First-principles data

## Rb3FrTe2 (P-4m2, tetragonal)
r2SCAN results
cell length a: 6.161 Å
c-axis lattice parameter: 8.711 Å